compound  space group  method  result
zinc blende MgSe  F-43m  r2SCAN  slope of the CB edge energy vs. temperature at room temperature in a fixed cell -0.37 meV/K; ZPR_c at fixed lattice constants -57 meV; CB edge energy shift ΔEc at room temperature excluding lattice expansion -138 meV
luzonite Ga3AlAs4  P-43m  r2SCAN  slope of the VB edge energy vs. temperature at room temperature in a fixed cell 0.15 meV/K; zero-point renormalization of the valence band maximum at fixed lattice parameters 25 meV; fixed-lattice ΔE_VBM(300 K) 55 meV
MgSnN2  Pna21  r2SCAN  slope of the CB edge energy vs. temperature at room temperature in a fixed cell -0.14 meV/K; ZPR_c at fixed lattice constants -66 meV; CB edge energy shift ΔEc at room temperature excluding lattice expansion -89 meV
2H-CuScO2  P63/mmc  r2SCAN  slope of the VB edge energy vs. temperature at room temperature in a fixed cell 0.08 meV/K; zero-point renormalization of the valence band maximum at fixed lattice parameters 164 meV; fixed-lattice ΔE_VBM(300 K) 179 meV
MoO6TeZn  P21212  r2SCAN  slope of the VB edge energy vs. temperature at room temperature in a fixed cell 0.56 meV/K; zero-point renormalization of the valence band maximum at fixed lattice parameters 299 meV; fixed-lattice ΔE_VBM(300 K) 406 meV
Ge2InO8Ta  I-4m2  r2SCAN  slope of the CB edge energy vs. temperature at room temperature in a fixed cell -0.33 meV/K; ZPR_c at fixed lattice constants -180 meV; CB edge energy shift ΔEc at room temperature excluding lattice expansion -233 meV
antifluorite GeMg2  Fm-3m  r2SCAN  slope of the CB edge energy vs. temperature at room temperature in a fixed cell -0.13 meV/K; ZPR_c at fixed lattice constants -26 meV; CB edge energy shift ΔEc at room temperature excluding lattice expansion -51 meV
HfO8Zr3  I-42m  r2SCAN  slope of the CB edge energy vs. temperature at room temperature in a fixed cell -0.06 meV/K; ZPR_c at fixed lattice constants -174 meV; CB edge energy shift ΔEc at room temperature excluding lattice expansion -174 meV
S3SeW2  Pm  r2SCAN  slope of the VB edge energy vs. temperature at room temperature in a fixed cell 0.00 meV/K; zero-point renormalization of the valence band maximum at fixed lattice parameters 1 meV; fixed-lattice ΔE_VBM(300 K) 1 meV
CdTe4Zn3  P-43m  r2SCAN  slope of the VB edge energy vs. temperature at room temperature in a fixed cell 0.13 meV/K; zero-point renormalization of the valence band maximum at fixed lattice parameters 21 meV; fixed-lattice ΔE_VBM(300 K) 51 meV
Mo2SeS3  P3m1  r2SCAN  slope of the VB edge energy vs. temperature at room temperature in a fixed cell 0.00 meV/K; zero-point renormalization of the valence band maximum at fixed lattice parameters 3 meV; fixed-lattice ΔE_VBM(300 K) 3 meV
CdCu2GeS4  I-42m  r2SCAN  slope of the CB edge energy vs. temperature at room temperature in a fixed cell -0.14 meV/K; ZPR_c at fixed lattice constants -35 meV; CB edge energy shift ΔEc at room temperature excluding lattice expansion -62 meV
antiperovskite Ca3BiN  Pm-3m  r2SCAN  slope of the VB edge energy vs. temperature at room temperature in a fixed cell -0.09 meV/K; zero-point renormalization of the valence band maximum at fixed lattice parameters 9 meV; fixed-lattice ΔE_VBM(300 K) -13 meV
Mg2Si  Fm-3m  r2SCAN  slope of the CB edge energy vs. temperature at room temperature in a fixed cell -0.13 meV/K; ZPR_c at fixed lattice constants -28 meV; CB edge energy shift ΔEc at room temperature excluding lattice expansion -52 meV
B-Nb2O5  C2/c  r2SCAN  slope of the CB edge energy vs. temperature at room temperature in a fixed cell -0.07 meV/K; ZPR_c at fixed lattice constants -189 meV; CB edge energy shift ΔEc at room temperature excluding lattice expansion -194 meV
Ba2GeSe4  P21/m  r2SCAN  slope of the CB edge energy vs. temperature at room temperature in a fixed cell -0.52 meV/K; ZPR_c at fixed lattice constants -80 meV; CB edge energy shift ΔEc at room temperature excluding lattice expansion -197 meV
double perovskite NbO6Sr2Y  -  r2SCAN  slope of the VB edge energy vs. temperature at room temperature in a fixed cell 0.46 meV/K; zero-point renormalization of the valence band maximum at fixed lattice parameters 386 meV; fixed-lattice ΔE_VBM(300 K) 469 meV
AlAs4In3  P-43m  r2SCAN  slope of the CB edge energy vs. temperature at room temperature in a fixed cell -0.09 meV/K; ZPR_c at fixed lattice constants -11 meV; CB edge energy shift ΔEc at room temperature excluding lattice expansion -32 meV
orthorhombic GeS  Pnma  r2SCAN  slope of the VB edge energy vs. temperature at room temperature in a fixed cell 0.10 meV/K; zero-point renormalization of the valence band maximum at fixed lattice parameters 39 meV; fixed-lattice ΔE_VBM(300 K) 53 meV
BeHg3S4  I-42m  r2SCAN  slope of the CB edge energy vs. temperature at room temperature in a fixed cell 0.20 meV/K; ZPR_c at fixed lattice constants -22 meV; CB edge energy shift ΔEc at room temperature excluding lattice expansion 43 meV
F5OSn2  C2/m  r2SCAN  slope of the VB edge energy vs. temperature at room temperature in a fixed cell 1.25 meV/K; zero-point renormalization of the valence band maximum at fixed lattice parameters 451 meV; fixed-lattice ΔE_VBM(300 K) 699 meV
Al2BrITe2  Cm  r2SCAN  slope of the VB edge energy vs. temperature at room temperature in a fixed cell 0.35 meV/K; zero-point renormalization of the valence band maximum at fixed lattice parameters 55 meV; fixed-lattice ΔE_VBM(300 K) 138 meV
cristobalite-like GeSe2  I-42d  r2SCAN  slope of the CB edge energy vs. temperature at room temperature in a fixed cell -0.51 meV/K; ZPR_c at fixed lattice constants -70 meV; CB edge energy shift ΔEc at room temperature excluding lattice expansion -180 meV
α-SSn  Pnma  r2SCAN  slope of the CB edge energy vs. temperature at room temperature in a fixed cell -0.28 meV/K; ZPR_c at fixed lattice constants -41 meV; CB edge energy shift ΔEc at room temperature excluding lattice expansion -104 meV